DFT results

Formula	Symmetry	Method	Formation energy [eV/atom]
Ag₃Zn₂	#71	DFT (r2SCAN)	0.0
TaPd₆Au	#123	DFT (r2SCAN)	-0.4
tetraphosphorus nonaoxide	#167	r²SCAN+rVV10	-2.0
Sb4Te2Se	R-3m	r²SCAN+rVV10	-0.1
PbCdMnF₆	#163	r²SCAN+U	-2.6
TiTa₂Si₆	#21	DFT (r2SCAN)	-0.5
AmAu₄	#139	DFT (r2SCAN)	-0.5
B3S3Br3	P21/c	r²SCAN+rVV10	-0.5